Computed values

compound & case & functional & remark & detachment energy of one atom to an isolated adatom [eV] \\
\hline
supported In_4 cluster on NH2- and NH-covered β-Si3N4(10-10) (4.5 and 4.5 per nm², respectively) & lowest-lying isomer found, unreacted with the support & r2SCAN+rVV10 & this method missed its lab check; may include a change of the surface itself & 1.60 \\
4-atom Mg cluster on the bare, p(2×2)-reconstructed Ge(100) surface with buckled dimers & lowest-lying isomer found, unreacted with the support & rev-vdW-DF2 & the same calculation in r2SCAN+rVV10 missed its lab check; may include a change of the surface itself; an atom lies within the surface; the flat form isn't level & 0.11 \\